First-principles data

Task: estimate the LAK on r²SCAN geometries result for an In atom (with a share of the trapped electrons; neighbours O at 2.08, 2.12, 2.29 and 2.45 Å; nearest metal In at 2.75 Å; 1.55 Å from the defect) at an O vacancy (charge 0; the missing O was bonded to 2 In and 1 Ga; nearest metals In at 1.5 Å, In at 2.0 Å, Ga at 2.9 Å, Ga at 3.2 Å and In at 3.2 Å) in InGaZnO₄ (amorphous, low density, 5.53 g/cm³) (remark: such values missed their lab check, which had only other elements; a learned potential made the glass; the sign means little, as η is near 1).
Answer: ¹¹⁵In quadrupolar coupling constant C_Q -309 MHz and asymmetry parameter η of the electric field gradient tensor 0.94